Simulation summary

DFT-r2SCAN predicts that Au<sub>4</sub>ZrLu (#12) has a D(E<sub>F</sub>) of 0.216 states/eV per atom.

rSCAN predicts that wurtzite indium nitride(10-10) (9.3 Å film) has an ionization potential of 5.4 eV.

DFT (LDA) gives Al<sub>4</sub>PAs<sub>3</sub> (#38) a ΔE<sub>f</sub> of -0.5 eV/atom.

DFT-r2SCAN predicts that SnPtCdLi(110) (#216) (4.6 Å film) has a mean nearest-neighbor separation of 2.768 Å, a height difference between the highest and lowest nuclei in the film of 2.768 Å and a minimum atomic pair distance r<sub>min</sub> of 2.724 Å.

HSEsol predicts that MgCaS<sub>2</sub> (#166) has a computed E<sub>g</sub> (direct) of 4.485 eV.

DFT-r2SCAN gives AlY<sub>2</sub>Si<sub>2</sub> (#71) a D(E) averaged from about 0.2 eV below to about 0.2 eV above E<sub>F</sub> of 0.442 states/eV per atom.

DFT-r2SCAN gives ZrHf<sub>3</sub>O<sub>8</sub> (#1) (remark: doubtful: it includes the strain energy of another functional's geometry) a ΔE<sub>f</sub> of -3.9 eV/atom.

PET-OMat-S (machine-learned potential) predicts that a neutral Se vacancy in a sheet of WSe2 (36-atom cell, Se-rich) has an energy of formation of 2.9 eV.

PET-OMat-S (machine-learned potential) gives Ni<sub>2</sub>IrCoSi<sub>8</sub> (#12) a polycrystalline transverse sound velocity of 2.627 km/s and an elastic Debye temperature θ<sub>D</sub> of 368.8 K.

PET-MAD-S 1.6+D3(BJ) (machine-learned potential) gives VNbBi<sub>2</sub>O<sub>8</sub> (#119) an average volume per atom of 15 Å³ per atom.

DFT-PBE gives a (100)-oriented film of MoWGe<sub>2</sub>Si<sub>2</sub> (about 8 Å thick (on the ordered crystal's own axes), with Sn for the outermost Ge) a computed band gap of 0.0 eV.

r2SCAN+D4 gives a 2D sheet of LiO<sub>4</sub>I (#88) (2 layers) an EA of 6.3 eV.

DFT-PBEsol gives gallium-site silicon in Al<sub>2</sub>GaN<sub>3</sub> (#156) (1 in 4) an a-axis length of 3.107 Å, a lattice constant c of 7.595 Å, a mean dopant-site bond length (CN = 4) of 1.783 Å and a volumetric strain based on volume per atom of -1.774 %.

DFT-r2SCAN gives a neutral vacant zinc site in Ag<sub>3</sub>Zn (#194) (24-atom cell, Zn-rich) (remark: doubtful) an energy of formation of 0.6 eV.

rVV10 predicts that a sheet of GeSb2Te4 (R3m) (1 layer) has a cleavage energy of 0.5 J m⁻².

DFT-PBE gives the (11-20) surface plane of MgGeN<sub>2</sub> (magnesium germanium nitride) (#156) (4.9 Å film) an ionization potential of 5.2 eV.